Cl3 F1 K2 V1(0 1 0) surface (Immm), 4.9-Å-thick slab by r²SCAN+rVV10 (remark: not the ground state) → largest single-site spin moment (m_max) 2.393 μ_B
Mn2GeBr6 (C2/m) by vdW-DF-C09 → largest single-site spin moment (m_max) 4.482 μ_B